Calculated properties

LiZn2InTe4 (I-4), light: lamp, lifetime: 1, gap: HSE06, bands: semilocal by HSE06, with r2SCAN's spin-orbit correction => computed cell absorber Eg 1.58 eV
CdGeN2 (I-42d), light: 520, lifetime: 1, gap: HSE06, bands: semilocal by HSE06, with r2SCAN's spin-orbit correction => computed cell absorber Eg 2.07 eV
tellurium disulfide (Ama2), light: 520, lifetime: 1, gap: HSE06, bands: semilocal, shift: -0.32 by HSE06, with r2SCAN's spin-orbit correction and a shift set by hand (remark: with an input set by hand) => computed cell absorber Eg 1.92 eV
ZnAlAsTe (R3m), light: sun, lifetime: 1, gap: HSE06, bands: semilocal by HSE06, with r2SCAN's spin-orbit correction => computed cell absorber Eg 1.63 eV
In3Te4Br (C2), light: sun, lifetime: 1, gap: HSE06, bands: semilocal by HSE06, with r2SCAN's spin-orbit correction => computed cell absorber Eg 1.40 eV
SbI2Cl (P1) by HSE06, with r2SCAN's spin-orbit correction => computed cell absorber Eg 2.58 eV
MgHg2Se3 (Imm2) by HSE06, with r2SCAN's spin-orbit correction => computed cell absorber Eg 0.89 eV
cesium yttrium bismuth selenide (Cs3YBi2Se6) (C2/m), light: 520, lifetime: 1, gap: G0W0, bands: semilocal by G0W0 from r2SCAN, with r2SCAN's spin-orbit correction => computed cell absorber Eg 2.17 eV
chalcopyrite LiInTe2 (I-42d), light: 520, lifetime: 1, gap: G0W0, bands: semilocal by G0W0 from r2SCAN, with r2SCAN's spin-orbit correction => computed cell absorber Eg 2.49 eV [observed: band gap 1.5 eV (tetragonal, direct)]
Ag2In2Te3S (C2) by HSE06, with r2SCAN's spin-orbit correction => computed cell absorber Eg 0.95 eV
ZnIn2P2Te (Pmn21) by HSE06, with r2SCAN's spin-orbit correction => computed cell absorber Eg 1.39 eV
chalcopyrite cadmium silicon diarsenide, light: lamp, lifetime: 1, gap: HSE06, bands: semilocal by HSE06, with r2SCAN's spin-orbit correction => computed cell absorber Eg 1.39 eV [observed: band gap 1.6 eV (chalcopyrite, 298 K)]